Computed values

Compound, Symmetry, System, Functional, Remark, Result, experiment
B4N3Sb, P-6m2, -, DFT-LDA, doubtful: it includes the strain energy of another functional's geometry, formation energy from the elements 1.0 eV per atom, -
ordered Hf0.25Ti0.25Zr0.5O2, I-42m, -1.5% axial strain in the [001] direction, DFT (PBE), doubtful, directionally averaged hole effective mass (harmonic mean) 1.680 m_0, -
strontium lanthanum gallate (SrLaGaO4), I4mm, -1% axial strain in the [110] direction, PBE0@PBE, -, calculated band-gap energy 5.9 eV, -
ferroelectric lithium tantalate, -, biaxially strained by +0.5% in the (0001) plane, DFT (PBE), doubtful, directionally averaged hole effective mass (harmonic mean) 2.041 m_0, -
F10HfSn3, Pmmm, -, HSE06@PBE, -, "calculated direct gap Eg,dir 3.474 eV", -
yttrium hexaboride (YB6), Pm-3m, -, DFT (PBE), -, density ρ 3.711 g/cc; ⟨dNN⟩ 1.827 angstrom; unit-cell parameter a 4.098 angstrom; mean distance d_avg of the 24 nearest atoms from the Y site 3.010 angstrom, "density 3.72 g/cm³ (288 K), a = 4.113 Å (cubic, CsCl type)"
Al2O6YYb, P-3m1, -, HSE06 hybrid DFT, 4f levels left out, calculated band-gap energy 5.4 eV, -
ordered PtS0.5Se1.5, P3m1, -, r2SCAN meta-GGA, -, mean density of states in a window of roughly ±0.4 eV centred on EF 0.180 states/eV per atom, -
In2Ga5AlN8, P3m1, +0.8% biaxial strain in the (0001) plane, DFT (PBE), -, CBM effective mass 0.12 m_0, -
INV, Cmmm, pressure: 6 GPa, HSEsol, -, magnetic moment per atom 0.2 μ_B/atom, -
weberite-type O7TaY3, C2221, +2% axial strain in the [010] direction, CHGNet 0.3.0 (machine-learned potential), -, energy difference ΔE with respect to the unstrained lattice 3.088 meV atom⁻¹; σ_uniaxial (tensile > 0) 3.645 GPa, -
barium stannate (BaSnO3), Imma, +1.6% axial strain in the [001] direction, HSE06@PBE, -, calculated band-gap energy 2.4 eV, "unstrained BaSnO3 (perovskite, Pm-3m): band gap 3.1 eV"
α-alumina, R-3c, -, DFT-LDA, -, formation energy from the elements -3.5 eV per atom, "formation enthalpy -1675.7 kJ/mol (corundum, single crystal, 298.15 K, combustion calorimetry)"
gallium antimonide (GaSb), -, -, PBE+D3(BJ), -, "theoretical Vickers hardness (Hv, empirical model) 4.500 GPa; polycrystalline P-wave velocity 4.034 km s⁻¹; shear sound speed (polycrystalline) 2.341 km s⁻¹; Debye temperature derived from elastic moduli 251.1 K", "microindentation hardness 469 kgf/mm² (zinc blende, 20 g load, PMT-3 microhardness tester), longitudinal speed of sound 4.3 km/s, transverse speed of sound 2.52 km/s, Debye temperature 266 K (referred to 0 K)"
Co3Ni3Ru2, P4mm, -, DFT (PBE), -, formation energy from the elements 0.1 eV per atom, -
AuBrGaN, R3m, -, DFT (PBEsol), doubtful, Fermi-surface average of vF 2.595 10⁵ m/s, -
Br2CsISn perovskite, P4/mmm, +1% axial strain in the [110] direction, r2SCAN meta-GGA, -, energy difference ΔE with respect to the unstrained lattice 0.276 meV atom⁻¹; σ_uniaxial (tensile > 0) 0.231 GPa, -
WMnZnAl9, P-6m2, -, SevenNet-0 (machine-learned potential), -, stiffness matrix element C44 6.78 GPa, -
PbNb2O6, R3, -, MS2, doubtful: it includes the strain energy of another functional's geometry, formation energy from the elements -2.4 eV per atom, -
HfN2W, C2/m, -, DFT (PBEsol), -, formation energy from the elements -1.0 eV per atom, -
CdIn2, I4/mmm, -, DFT (PBEsol), doubtful, Fermi-surface average of vF 12.70 10⁵ m/s, -
In2GaAlN4, I-4, -, PW91, -, "calculated direct gap Eg,dir 0.971 eV", -
magnesium titanate (MgTiO3), C2/m, -, DFT (PBEsol), -, unit-cell parameter a 11.16 angstrom; b-axis lattice constant 2.937 angstrom; lattice constant c 6.559 angstrom; density ρ 3.833 g/cc; ⟨dNN⟩ 1.894 angstrom; angle between the a and c axes of the conventional cell 104.5 degrees, MgTiO3 (R-3): density 3.91 g/cm³ (298 K)
Al3Sn, I4/mmm, -, DFT (PBEsol), without LO-TO splitting, highest-frequency Γ mode without LO–TO splitting 245 cm^-1, -